| Crystal | Symmetry | System | Method | 50% thermal conductivity accumulation frequency at 100 nm grain size [cm-1] | 90% thermal conductivity accumulation frequency at 100 nm grain size [cm-1] |
|---|---|---|---|---|---|
| aluminogermanate sodalite Na₄Al₃Ge₃O₁₂I | - | temp. 600 K | r2SCAN meta-GGA | 59 | 188 |
| Sr₅As₂P₆ | C2/m, #12 | temp. 600 K | r²SCAN+rVV10 | 52 | 121 |
| Mg₃TeO₆ | R3̄, #148 | temp. 300 K | r2SCAN meta-GGA | 102 | 254 |
| CsGdMo₂O₈ | P2/c, #13 | temp. 600 K | r2SCAN meta-GGA | 90 | 807 |
| MnAlO₃ | P1̄, #2 | temp. 300 K | r²SCAN+U | 146 | 385 |
| FeAl₂O₄ | I4₁/amd, #141 | temp. 300 K | r²SCAN+U | 130 | 396 |
| fairfieldite (Ca₂Mn(PO₄)₂·2H₂O) | - | temp. 300 K | r²SCAN+U | 87 | 223 |
| Li3TaO4 | P2/c | at 300 K | r2SCAN meta-GGA | 62 | 209 |
| Zn₂In₂S₅ | P6₃mc, #186 | temp. 300 K | r²SCAN+rVV10 | 65 | 116 |
| BaSnOTe | Pnma, #62 | temp. 300 K | r²SCAN+rVV10 | 40 | 101 |
| IrSi₃As₂ | P1, #1 | temp. 600 K | r2SCAN meta-GGA | 77 | 122 |
| Li4Ga3Si3O12Br | P-43n | at 300 K | r2SCAN meta-GGA | 60 | 132 |
| Dy₂HfS₅ | Pnma, #62 | temp. 600 K | r2SCAN meta-GGA | 50 | 126 |
| LaBi2O4I | P4/mmm | at 300 K | r2SCAN meta-GGA | 70 | 281 |
| CoPtIrO₆ | P3̄1c, #163 | temp. 600 K | r²SCAN+U | 89 | 216 |
| Ca2(Se2O5)(SeO3) | P-1 | at 300 K | r2SCAN meta-GGA | 44 | 198 |
| BaZnBe₂(BO₃)₂F₂ | P3̄, #147 | temp. 300 K | r2SCAN meta-GGA | 114 | 561 |
| Bi₂AsS₂ | C2/m, #12 | temp. 600 K | r²SCAN+rVV10 | 37 | 82 |
| ordered GaSe₀.₅S₀.₅ | P3̄m1, #164 | temp. 300 K | r²SCAN+rVV10 | 75 | 128 |
| KNaTiO₃ | C2/c, #15 | temp. 300 K | r2SCAN meta-GGA | 83 | 461 |
| Ca₃BN₃ | P6₃/m, #176 | temp. 600 K | r2SCAN meta-GGA | 106 | 272 |
| BaCa₂MgSi₂O₈ | P3̄, #147 | temp. 600 K | r2SCAN meta-GGA | 108 | 426 |
| La₂O₂(SO₄) | C2/c, #15 | temp. 600 K | r2SCAN meta-GGA | 78 | 429 |
| Cu₃NbSe₂S₂ | Cmm2, #35 | temp. 600 K | r2SCAN meta-GGA | 46 | 69 |
| ZnInCrSe4 | Imma | at 300 K | r2SCAN meta-GGA | 46 | 142 |
| CuMgCoF₆ | C2/c, #15 | temp. 600 K | r²SCAN+U | 82 | 256 |
| Fe5O8 | C2/m | at 600 K | r²SCAN+U | 87 | 305 |
| MnScO₃ | P2₁/c, #14 | temp. 300 K | r²SCAN+U | 136 | 419 |
| monoclinic beta-MoO₃ | - | temp. 300 K | r2SCAN meta-GGA | 111 | 604 |
| SiP₂O₇ | P2₁/c, #14 | temp. 600 K | r2SCAN meta-GGA | 149 | 440 |
| Nd₂MgSnO₆ | P2₁/c, #14 | temp. 600 K | r2SCAN meta-GGA | 63 | 270 |
| CrV₃Se₆ | P1̄, #2 | temp. 300 K | r2SCAN meta-GGA | 56 | 149 |